LAK on r2SCAN geometries run on a-InGaZnO (In:Ga:Zn = 3:1:1), O atom (bonded to 3 In and 1 Zn; 3.89 Å from the defect) at interstitial H (charge +1; as a hydroxyl; nearest metals In at 2.6 Å, In at 2.7 Å, In at 2.8 Å, Ga at 2.8 Å and In at 3.0 Å) (remark: such values missed their lab check; a learned potential made the glass) finished: C_Q (e²qQ/h) of ¹⁷O = 2.31 MHz